First-principles data

SOGGA gives TiTaHfRu₃ (P3m1) (same cell size and shape as TiTaNbRu₃) a density of states within about 0.2 eV of the Fermi level of 0.579 states/eV per atom.
PBEsol gives Zr4AgZn (P4/mmm) (on the lattice of Ti4AgZn) a density of states within about 0.2 eV of the Fermi level of 0.723 states/eV per atom, a Drude plasma energy (mean over directions) of 4.306 eV, a Drude plasma energy (in the basal plane) of 4.389 eV, a Drude plasma energy (along c) of 4.134 eV, a resistivity times mean free path, ρλ (mean over directions) of 12.44 10⁻¹⁶ Ω m² and a resistivity times mean free path, ρλ (in the basal plane) of 11.40 10⁻¹⁶ Ω m².